| Compound | Space group | Case | experiment | Theory | Result |
|---|---|---|---|---|---|
| C12H8N2Te4 | P-1 | at 1 GPa | - | HSE06+D3(BJ) | mean density of states in a window of roughly ±0.4 eV centred on EF 0.070 states/eV per atom |
| monoclinic Mo1 S8 Sn2 Zr1 | C2/m | - | - | PBEsol | mean density of states in a window of roughly ±0.4 eV centred on EF 0.456 states/eV per atom |
| orthorhombic Fe3 Ir2 Ni6 Pd1 | Pmm2 | - | - | r2SCAN | mean density of states in a window of roughly ±0.4 eV centred on EF 0.689 states/eV per atom; spin polarisation near the Fermi level -28.86 %; highest spin magnetic moment among all atomic sites 3.212 μ_B |
| TiNiSi-type MnCoSi | - | (001)-plane biaxial strain: +2% | unstrained MnCoSi (TiNiSi type, Pnma): ordered moment = 3 μB (for Mn, approximate) | AM05 | mean density of states in a window of roughly ±0.4 eV centred on EF 0.698 states/eV per atom; spin polarisation near the Fermi level -22.48 %; highest spin magnetic moment among all atomic sites 2.835 μ_B |
| Ti2Re2S7Te | Pm | on the lattice of W2Re2S7Te | - | LDA | mean density of states in a window of roughly ±0.4 eV centred on EF 0.374 states/eV per atom |
| trigonal Nb1 S2 Se2 W1 | P-3m1 | - | - | HSE06+D3(BJ) | mean density of states in a window of roughly ±0.4 eV centred on EF 0.304 states/eV per atom |
| trigonal Nb1 S3 Se5 W3 | P3m1 | (0001) plane strained biaxially by +2%, remaining dimensions unchanged | - | rev-vdW-DF2 | mean density of states in a window of roughly ±0.4 eV centred on EF 0.259 states/eV per atom; strain energy 10.94 meV per atom; average in-plane normal stress (+ tensile, − compressive) 4.445 GPa |
| Ti5W3CN3 | Imm2 | at 2 GPa | - | PBEsol | mean density of states in a window of roughly ±0.4 eV centred on EF 0.602 states/eV per atom |
| rhombohedral Bi2 Ge3 Se6 | R3m | external pressure of 1 GPa | - | r²SCAN+rVV10 | mean density of states in a window of roughly ±0.4 eV centred on EF 0.176 states/eV per atom |
| orthorhombic B2 Nb1 V1 | Amm2 | - | - | PBEsol | mean density of states in a window of roughly ±0.4 eV centred on EF 0.297 states/eV per atom |
| orthorhombic Al1 Pt2 | Pmma | (100) plane strained biaxially by -3%, remaining dimensions unchanged | - | rMS-RPBEl | mean density of states in a window of roughly ±0.4 eV centred on EF 0.220 states/eV per atom |
| monoclinic Ag1 P2 S6 V1 | P2/c | - | - | r²SCAN+D3(BJ) | mean density of states in a window of roughly ±0.4 eV centred on EF 0.253 states/eV per atom; spin polarisation near the Fermi level 65.48 %; highest spin magnetic moment among all atomic sites 1.885 μ_B |
| orthorhombic Fe1 Pd2 | Pnma | - | - | OFR2 | mean density of states in a window of roughly ±0.4 eV centred on EF 0.781 states/eV per atom; spin polarisation near the Fermi level -57.95 %; highest spin magnetic moment among all atomic sites 3.191 μ_B |
| tetragonal Bi2 Mo1 Ni9 | P4/mmm | - | - | r2SCAN | mean density of states in a window of roughly ±0.4 eV centred on EF 0.862 states/eV per atom |
| tetragonal Mg2 Rh4 Si4 Sr1 | I-42m | external pressure of 5 GPa | - | LDA | mean density of states in a window of roughly ±0.4 eV centred on EF 0.346 states/eV per atom |
| Ti3W3Al2C4 | P3m1 | -0.8% uniaxial strain along [0001] | - | WC | mean density of states in a window of roughly ±0.4 eV centred on EF 0.384 states/eV per atom |